Calculated properties

Task: estimate the r²SCAN+rVV10 result for a polar tetragonal (P4mm) PbTiO<sub>3</sub>(001) slab between the (001) faces of two short-circuited vanadium electrodes (16 cation planes thick, ending in TiO2 below and PbO above, bcc V strained to fit the film, abrupt single-domain model, polarized toward the top interface, planes counted from the interface that the polarization points away from) (remark: not checked against measurements; the electrode is strained by up to 7.9%).
Answer: mean net Bader charge on the cations of cation layer 1 2.15 e, mean net Bader charge on the cations of cation layer 2 1.42 e, mean net Bader charge on the cations of cation layer 3 2.28 e, mean net Bader charge on the cations of cation layer 4 1.42 e, mean net Bader charge on the cations of cation layer 5 2.28 e and mean net Bader charge on the cations of cation layer 6 1.42 e

Q: What does HSE06 (partly with r²SCAN force constants) + T-matrix and Boltzmann transport give for a carbon substitutional on tin in rutile tin(IV) oxide (q = 0, C displaced into an interstitial–vacancy-like geometry, n<sub>def</sub> = 1 × 10²⁰ cm⁻³) (remark: the same calculation in r2SCAN missed its lab check)?
A: The κ<sub>L</sub> (⊥ c, 300 K) is 21.1 W/m·K and the lattice contribution to the thermal conductivity in the c direction at 300 K is 29.0 W/m·K.

Q: What does hybrid DFT (HSE06) give for a copper substitutional on titanium in anatase (titanium(IV) oxide) (charge -1, spin 1, about D2d symmetry, nucleus: Ti with 6 O at 1.87 to 1.98 Å, 3.74 Å from the atom with the most spin, mean of 4 alike) (remark: not checked against measurements)?
A: The C<sub>Q</sub>(⁴⁷Ti) is -9.29 MHz and the η is 0.46.

Task: estimate the HSE06 ΔSCF on r²SCAN geometries result for an In atom (with a share of the trapped electrons; neighbours O at 2.13, 2.13 and 2.22 Å; nearest metal Zn at 2.64 Å; 1.95 Å from the defect) at an O vacancy holding one H (charge -1; as H on metal; the missing O was bonded to 1 In, 1 Ga and 1 Zn; nearest metals In at 2.0 Å, Zn at 2.0 Å, Ga at 2.0 Å, Ga at 3.0 Å and Zn at 3.7 Å) in InGaZnO<sub>4</sub> in a low-density amorphous state at 4.75 g/cm³ (remark: not checked against measurements; a learned potential made the glass; it may ionize in a larger cell; metals trap two of the electrons, and in HSE06 such forms are almost never as stable as charge +1; without the cell's charged background, about 0.2 eV higher per unit of positive charge).
Answer: ΔE<sub>B</sub>(In 3d) with respect to the pristine-film In average -1.31 eV

Task: estimate the transition-state theory on r²SCAN+rVV10 result for the ligand transfer F* + Zn(CH3)2 → CH3* + ZnF(CH3), which hands CH3 to a top Hf atom (originally bonded to 5 F and 3 O) on surface-fluorinated monoclinic HfO<sub>2</sub>(-111) (F coverage: 18.3 atoms/nm²) (1.31 nm² surface cell) (remark: this method missed its lab check on barriers; a lower path may exist; the products lie above the transition state; the starting site has a lower form; the surface is metastable, as it has a lower form).
Answer: log10(rate/s⁻¹) per free site, from the gas at 1 Torr and 150 °C -3.2, log10(rate/s⁻¹) per free site, from the gas at 1 Torr and 250 °C -2.4, log10(rate/s⁻¹) per free site, from the gas at 1 Torr and 350 °C -1.8, log10 of the rate constant (s⁻¹) from the adsorbed state at 150 °C 2.7, log10 of the rate constant (s⁻¹) from the adsorbed state at 250 °C 4.4 and log10 of the rate constant (s⁻¹) from the adsorbed state at 350 °C 5.5

Q: What does TASK give for an O vacancy near the interface of amorphous SiO2 on amorphous InGaZnO4 (model 2) (0.5 Å into the amorphous SiO2 from interface 2) (remark: one site in one model; a metastable level in HSE06; includes a wider rearrangement of the stack; the same calculation in HSE06 missed its lab check)?
A: The thermodynamic charge-state transition energy (+1/0) measured from the valence band top of amorphous InGaZnO<sub>4</sub> is 0.63 eV.

Q: What does B3LYP-D4/C-PCM with no outer waters give for the [VF(OH)(H<sub>2</sub>O)<sub>4</sub>]⁺ cation in water (octahedral triplet, two unpaired electrons)?
A: The r(V–F) is 1.851 angstrom, the r(V-OH) is 1.844 angstrom, the shortest V–OH2 bond length is 2.111 angstrom and the d<sub>max</sub>(V–OH2) is 2.146 angstrom.

Task: estimate the rev-vdW-DF2 result for CH<sub>3</sub> on EtCp-precovered Ir(111) (1.9 EtCp/nm²) (surface cell area 1.61 nm²) (remark: this method missed its lab check on clean surfaces; the clean surface's cell may differ in width).
Answer: change in adsorbate binding energy from the clean surface (positive = weakened, negative = strengthened) 0.10 eV

Task: estimate the r²SCAN+rVV10 with PBEsol's Born charges and ε∞ result for Gd-substituted SrTiO<sub>3</sub> perovskite (2 Gd replacing Sr, 1 Sr vacancy, 8-f.u. cell) (lowest arrangement found, stress-free, space group Pmm2, pseudocubic axes a ≤ b ≤ c, single domain at 0 K and fixed strain) (remark: this method missed its lab check; the cell is polar, so this may be a frozen ferroelectric's response; omits the quantum motion that keeps real SrTiO3 non-polar).
Answer: b-axis relative permittivity between −1 and +1 MV/cm 86.7, electric-field-induced polarisation in the b direction under 1 MV/cm 7.59 μC cm⁻² and energy storage density at 1 MV/cm along b 3.72 J/cm³

Task: estimate the rev-vdW-DF2 result for the surface reaction CH<sub>3</sub>N(CH)CH<sub>2</sub>_ads → CH<sub>3</sub>N(CH)CH_ads + H_ads on single-crystal Mo(110) (remark: not checked against measurements).
Answer: reaction energy E<sub>rxn</sub>, non-interacting separate adsorbates -0.37 eV

Task: estimate the r²SCAN+rVV10 result for an O atom (in a molecule with no bond to the surface; bonded to C; accepting 2 H bonds from O) of intact adsorbed MeCHO on am-SiO<sub>2</sub> with a surface OH concentration of 4.1 per nm² (adsorption density 0.69 nm⁻²) (remark: one small patch, and a learned potential made the glass; the surface is metastable, as it has a lower form; at best metastable, as a reacted form is lower).
Answer: O–C bond length 1.22 angstrom, closest H···acceptor contact distance in hydrogen bonds received from O–H groups 1.72 angstrom and z coordinate relative to the highest non-hydrogen atom of the slab without adsorbate -0.4 angstrom

Q: What does HSE06 (relaxed in HSE06) give for an O vacancy in amorphous In-Ga-Zn oxide (In:Ga:Zn = 5:1:3) (168-atom sample no. 4, Fermi level at the conduction band minimum, against ½O2) (remark: a learned potential made the glass; not checked against measurements; corrected for the glass's own relaxation)?
A: The formation plus migration energy for long-range diffusion, from the lowest-energy site, charge state +2 is 3.36 eV.